First-principles data

| formula | symmetry | method | density of states within about 0.4 eV of the Fermi level [states/eV per atom] | highest zone-centre vibration of the computed cell [cm⁻¹] |
|---|---|---|---|---|
| IrCuAl4 | I422, No. 97 | DFT (PBEsol) | 0.389 | 347.9 |